First-principles data

the aqueous reaction of H3PO4 with Si(NH2)3–NH2 (a molecular model of silicon nitride) to cleave the Si–N linkage (associative path, 1 extra explicit water, 1 M etchant) was studied in ωB97M-V/SMD//B3LYP-D4 (remark: this method missed its lab check; ωB97M-V's Si-N barriers are far below those from measured etch rates), where its maximum Gibbs energy rise from the reactants or any minimum to a later transition state at 25 °C equals 37.6 kJ mol⁻¹ and its log10 of the per-bond transition state theory rate in s⁻¹ at 25 °C in 1 M etchant equals 6.2.